{"formula": "Sr2PtHg", "sg": "R3m", "xc": "PET-MAD-S 1.6 (machine-learned potential)", "Voigt–Reuss–Hill shear modulus [GPa]": 11.51, "Hill Young's modulus E_H [GPa]": 31.03, "stiffness matrix element C11 [GPa]": 67.96, "stiffness matrix element C12 [GPa]": 52.05, "stiffness matrix element C13 [GPa]": 14.04, "stiffness matrix element C33 [GPa]": 39.78}
{"formula": "monoclinic Au2InSeS2", "sg": "Cc, no. 9", "xc": "PET-OMAD-S (machine-learned potential)", "Voigt–Reuss–Hill shear modulus [GPa]": 14.24, "Hill Young's modulus E_H [GPa]": 37.38, "VRH Poisson's ratio": 0.313, "longitudinal sound velocity v_l (polycrystalline) [km s⁻¹]": 2.550, "polycrystalline transverse sound velocity [km s⁻¹]": 1.330, "elastic Debye temperature θ_D [K]": 157.1}
{"formula": "orthorhombic PdCoCu4", "sg": "Pmmm, no. 47", "xc": "SevenNet-l3i5 (machine-learned potential)", "Voigt–Reuss–Hill shear modulus [GPa]": 55.00, "Hill Young's modulus E_H [GPa]": 150.8, "VRH Poisson's ratio": 0.370, "longitudinal sound velocity v_l (polycrystalline) [km s⁻¹]": 5.305, "polycrystalline transverse sound velocity [km s⁻¹]": 2.406, "elastic Debye temperature θ_D [K]": 350.6}
{"formula": "hexagonal Nb4GeC3", "sg": "P6_3/mmc, no. 194", "xc": "PET-OMAD-S (machine-learned potential)", "Voigt–Reuss–Hill shear modulus [GPa]": 114.7, "Hill Young's modulus E_H [GPa]": 291.0, "stiffness matrix element C11 [GPa]": 350.1, "stiffness matrix element C12 [GPa]": 129.7, "stiffness matrix element C13 [GPa]": 160.1, "stiffness matrix element C33 [GPa]": 286.2}